First-principles data

According to PBEsol+DMFT, Co3Pt (I4/mmm, tetragonal) has a calculated VBM–CBM gap of 0.00 eV.
According to LAK, BaPtBiO6 (P312, trigonal) has a near-Fermi-level density of states (DOS, window half-width ≈ 0.2 eV) of 0.864 states/eV per atom.
At the DFT (LDA) level, BeNi2Si (P4/mmm, tetragonal) shows a frequency of the lowest Γ-point optical mode (negative values denote imaginary frequencies) of 158.1 cm-1.
At the SevenNet-0 (machine-learned potential) level, Cu3TeO3F3 (R3, rhombohedral) shows a frequency of the lowest Γ-point optical mode (negative values denote imaginary frequencies) of -30.81 cm-1.
According to DFT-PBEsol, LuScB2O6 (R-3, rhombohedral) has an average electron effective mass of 1.70 m₀.
At the GW (G0W0 from PBE) level, HfTi3O8 (Cm, monoclinic) shows a calculated min. direct gap of 4.137 eV.
At the DFT-PBEsol level, HgZn5S4Te2 (R3, rhombohedral) shows a cell volume per atom of 22.9 A^3/atom.
At the DFT (r2SCAN) level, Na4NpO5 (I4/m, tetragonal) shows a magnetic moment of 0.10 μB/atom.